Q: What does PBE give for SbO2Br [P4/mmm, No. 123] (remark: doubtful)?
A: The average distance from the Sb site to its 4 nearest neighbors is 1.941 Å.

Q: What does r²SCAN give for ordered W0.5Mo0.5P1.5Sb0.5 [Cm, No. 8]?
A: The average distance from the Sb site to its 4 nearest neighbors is 2.647 Å.

Task: estimate the PBEsol result for ordered GaSb0.5As0.5 [C2/m, No. 12].
Answer: average distance from the Sb site to its 4 nearest neighbors 2.641 Å

Q: What does r²SCAN give for ordered Sb0.5P0.5AsGa [Cm, No. 8]?
A: The average distance from the Sb site to its 4 nearest neighbors is 2.744 Å.